DFT-r2SCAN run on TbCoC [P42/mmc] finished: net magnetic moment excluding 4f moments = 0.00 μB per formula unit